* amorphous In2O3, O atom (neighbours In at 2.10 Å (which has 5 O), In at 2.17 Å (5 O), In at 2.27 Å (5 O), In at 2.39 Å (6 O); 2.72 Å from the defect) at an O vacancy (charge 0; the missing O was bonded to 4 In; nearest metals In at 2.0 Å, In at 2.0 Å, In at 2.4 Å, In at 2.7 Å and In at 4.0 Å): HSE06 ΔSCF on r2SCAN geometries (remark: not checked against measurements; a learned potential made the glass; it may ionize in a larger cell) O 1s core-level shift (CLS) from the mean O binding energy in the pristine film 0.28 eV
* amorphous ZrO2 sandwiched between TiN(001) electrodes with 5.2 additional O atoms/nm², O atom (bonded to 3 Zr at 2.02 to 2.16 Å; 3.9 Å into the amorphous ZrO2 from the electrode's outer plane) in a stack: r2SCAN ΔSCF (remark: atoms' shifts narrowly missed their lab check; one small model of the interface; the shift's zero is unsure by a few tenths of an eV) O 1s binding energy shift relative to the average in amorphous ZrO2 at 3 to 5.5 Å from the metal -0.08 eV
* α-quartz silica [No. 154], nearest-neighbor O_i–Zr_Si pair, charge -2, atom: O with 1 Si at 1.71 Å and 1 Zr at 1.96 Å, part of the defect: HSE06 ΔSCF on r2SCAN geometries (remark: such values missed their lab check) O 1s binding energy shift with respect to the pristine bulk -4.74 eV
* amorphous InGaZnO4, O atom (neighbours Ga at 1.87 Å (which has 4 O), Zn at 1.92 Å (3 O), Zn at 2.08 Å (4 O), Zn at 2.19 Å (5 O)), defect-free, quenched sample 8: HSE06 ΔSCF on r2SCAN geometries (remark: not checked against measurements; a learned potential made the glass) O 1s core-level shift (CLS) from the mean O binding energy in the pristine film 0.35 eV
* hydroxylated m-HfO2(-111) with terminal and bridging OH coverages of 2.3 and 2.3 nm⁻², O atom (in C8H13HfO; bonded to C and Hf, and to Hf of the surface) of the adsorbed product of the step O-H* + Hf(MeCp)2Me(OMe) → O-Hf(MeCp)Me(OMe)* + MeCpH, coverage 0.76 per nm²: r2SCAN ΔSCF on r2SCAN+rVV10 geometries (remark: not checked against measurements; the product may have lower forms) core-level O 1s binding-energy shift (relative to O bonded to C and Hf in gaseous Hf(MeCp)2Me(OMe)) 0.50 eV, initial-state part of the O 1s shift (relative to O bonded to C and Hf in gaseous Hf(MeCp)2Me(OMe)) 1.52 eV, final-state (screening) part of the O 1s shift (relative to O bonded to C and Hf in gaseous Hf(MeCp)2Me(OMe)) -1.02 eV
* Ge(001) with an overlayer of Al2O3, O atom (bonded to 2 Al at 1.67 to 1.69 Å with an angle of 123°; 6.3 Å into the amorphous Al2O3 from the interface) in a stack: r2SCAN ΔSCF on HSE06 geometries (remark: atoms' shifts narrowly missed their lab check; one small model of the interface) O 1s core-electron binding energy shift (ΔCEBE), with the a-Al2O3 interior average set to zero -1.08 eV
* sandwich of non-crystalline SiO2 between ruthenium (0001) slabs enriched in oxygen by 1.1 atoms per nm², O atom (bonded to 2 Si at 1.60 to 1.62 Å with an angle of 157°; 3.8 Å into the amorphous SiO2 from the electrode's outer plane) in a stack: LAK ΔSCF on r2SCAN geometries (remark: atoms' shifts narrowly missed their lab check; one small model of the interface; the shift's zero is unsure by a few tenths of an eV) O 1s binding energy shift relative to the average in amorphous SiO2 at 3 to 5.5 Å from the metal -0.14 eV
* amorphous Ga2O3, O atom (of a hydroxyl; neighbours Ga at 1.96 Å (which has 5 O), Ga at 2.12 Å (4 O); H at 0.967 Å; 0.97 Å from the defect) at interstitial H (charge -1; as a hydroxyl; nearest metals Ga at 2.4 Å, Ga at 2.7 Å, Ga at 3.6 Å, Ga at 3.7 Å and Ga at 3.7 Å): HSE06 ΔSCF on r2SCAN geometries (remark: a learned potential made the glass; metals trap two of the electrons, and in HSE06 such forms are almost never as stable as charge +1; without the cell's charged background, about 0.2 eV higher per unit of positive charge) O 1s core-level shift (CLS) from the mean O binding energy in the pristine film 0.07 eV
* clean RuAl(110), O atom (bonded to 2 Al and 2 Ru of the surface) of reacted NO (split into N (on Al and Ru) and O (on Al and Ru)), coverage 1.00 per nm²: RPBE ΔSCF on r2SCAN+rVV10 geometries (remark: not checked against measurements; other products may be lower) shift in O 1s core ionisation energy (binding energy plus adsorbate-free surface work function) relative to oxygen attached to 2 H in H2O gas -5.71 eV
* model 2 of the SiO2/Si(110) interface, O atom (bonded to 2 Si at 1.64 Å with an angle of 128°; 3.6 Å from the defect's centre; 3.1 Å into the amorphous SiO2 from the interface) at a Si dangling bond (backed by three O) (charge 0; spin moment 1 μB; 3.5 Å into the amorphous SiO2 from the interface) in a stack: PBEsol ΔSCF on HSE06 geometries (remark: atoms' shifts narrowly missed their lab check; one small model of the interface; the mean of any spin-split line) O 1s core-electron binding energy shift (ΔCEBE), zeroed at the interior average of the amorphous SiO2 film without the defect -0.14 eV
* A-lanthanum oxide, Zr_La defect, charge +1, atom: O with 1 Zr at 2.06 Å, 3 La at 2.41 to 2.44 Å and 1 O at 2.63 Å, 2.1 Å from the defect: PBEsol ΔSCF on r2SCAN geometries (remark: such values missed their lab check) oxygen 1s core-electron binding energy minus its value at the same site in the defect-free lattice 0.48 eV, O 1s core-level shift with respect to the site-averaged pristine bulk value 0.61 eV
* amorphous In-Ga-Zn oxide (In:Ga:Zn = 4:1:1), O atom (neighbours Ga at 1.88 Å (which has 4 O), In at 2.10 Å (5 O), In at 2.11 Å (4 O); 2.62 Å from the defect) at an O vacancy (charge 0; the missing O was bonded to 4 In; nearest metals In at 1.7 Å, In at 1.9 Å, In at 2.4 Å, In at 2.7 Å and In at 3.5 Å): r2SCAN ΔSCF (remark: not checked against measurements; a learned potential made the glass) O 1s core-level shift (CLS) from the mean O binding energy in the pristine film 0.47 eV